Hf3ZrSi4 (Cmc21, no. 36), Cmc21 ordering, 50% unlike pairs by r²SCAN -> density of states within about 0.4 eV of the Fermi level 0.254 states/eV per atom, energy relative to the Cmc21 order with 40% unlike pairs 0.368 meV/atom
Re2Mo2S5Se3 (Pm, no. 6) by optB88-vdW -> density of states within about 0.4 eV of the Fermi level 0.434 states/eV per atom
CoSe (Cmcm, no. 63), under biaxial strain of -1% in the (001) plane by GGA-PBE -> density of states within about 0.4 eV of the Fermi level 0.935 states/eV per atom, largest spin moment on one atom 0.589 μB, energy relative to the unstrained cell 1.553 meV/atom, mean in-plane stress, positive in tension -1.644 GPa
VTaTi2Si8 (C222, no. 21) by rev-vdW-DF2 -> density of states within about 0.4 eV of the Fermi level 0.325 states/eV per atom
Hf2Si4C5 (R-3m, no. 166), constrained to the Ti2Si4C5 lattice by rVV10 -> density of states within about 0.4 eV of the Fermi level 0.184 states/eV per atom
Ti7CN6 (R-3m, no. 166), under uniaxial strain of -1.2% in the [1-100] direction by r²SCAN -> density of states within about 0.4 eV of the Fermi level 0.378 states/eV per atom, energy relative to the unstrained cell 2.140 meV/atom, uniaxial stress, positive in tension -5.939 GPa
δ3-MoN by GGA-PBE -> density of states within about 0.4 eV of the Fermi level 0.408 states/eV per atom
TiBe3 (R-3m, no. 166) by r²SCAN -> density of states within about 0.4 eV of the Fermi level 0.335 states/eV per atom, spin polarisation near the Fermi level 0.92 %, largest spin moment on one atom 0.752 μB
VTa2N3 (P3, no. 143), constrained to the Ta2NbN3 lattice by r²SCAN -> density of states within about 0.4 eV of the Fermi level 0.189 states/eV per atom
MnCaN2 (P63/mmc, no. 194), treated as non-magnetic by GGA-PBEsol -> density of states within about 0.4 eV of the Fermi level 0.978 states/eV per atom
WTa2Hf3N6 (P-6, no. 174), under uniaxial strain of +3.6% in the [1-100] direction by optB88-vdW -> density of states within about 0.4 eV of the Fermi level 0.237 states/eV per atom
Cu2MgCd3O6 (P31m, no. 157) by WC -> density of states within about 0.4 eV of the Fermi level 0.505 states/eV per atom, spin polarisation near the Fermi level -58.92 %, largest spin moment on one atom 0.578 μB
Pb4AuPd3K4 (C222, no. 21) by GGA-PBEsol -> density of states within about 0.4 eV of the Fermi level 0.368 states/eV per atom
MoRu5 (P-3m1, no. 164), constrained to the Ru5Co lattice by revPBE -> density of states within about 0.4 eV of the Fermi level 0.871 states/eV per atom
CrMo2Ta3N6 (P3m1, no. 156), under biaxial strain of -0.5% in the (0001) plane by GGA-PBE -> density of states within about 0.4 eV of the Fermi level 0.431 states/eV per atom
TiWC (Pna21, no. 33) by r²SCAN -> density of states within about 0.4 eV of the Fermi level 0.401 states/eV per atom
Mn2LiO4 (Imma, no. 74) by PBE+U (remark: not the ground state) -> density of states within about 0.4 eV of the Fermi level 0.159 states/eV per atom, spin polarisation near the Fermi level 100 %, largest spin moment on one atom 3.768 μB
Pb4SnSi (P3m1, no. 156), under 4.5 GPa by optB88-vdW -> density of states within about 0.4 eV of the Fermi level 0.227 states/eV per atom
ReMo3S8 (Imm2, no. 44) by GFN1-xTB (tight binding) (remark: doubtful: it relaxed to a cell whose proportions differ from the given one's by over 8%) -> density of states within about 0.4 eV of the Fermi level 0.228 states/eV per atom
Ag2AuCo (Pmm2, no. 25), treated as non-magnetic by r²SCAN (remark: doubtful) -> density of states within about 0.4 eV of the Fermi level 1.122 states/eV per atom
V4HfC3 (P63/mmc, no. 194) by BLYP -> density of states within about 0.4 eV of the Fermi level 0.728 states/eV per atom
Hf3Zr2TiN6 (C2/m) by GGA-PBE -> density of states within about 0.4 eV of the Fermi level 0.340 states/eV per atom
Ba2LaCu3O7 (Pmmm) by GGA-PBE (remark: doubtful) -> density of states within about 0.4 eV of the Fermi level 0.359 states/eV per atom
PdMn (Pm-3m, no. 221) by LDA -> density of states within about 0.4 eV of the Fermi level 0.658 states/eV per atom, largest spin moment on one atom 3.502 μB [experimental value: PdMn (CuAuI type, P4/mmm): ordered moment 4.4 μB (for Mn, 298 K, neutron diffraction)]